With r²SCAN, we obtain for La(CO3)F [P-62m] a maximum polar LO phonon wavenumber of 1596 cm^-1.